First-principles data

ZrNbGaC (P3m1), P3m1 order with 33% unlike pairs | PET-OMat-S (machine-learned potential) | formation energy -0.7 eV/atom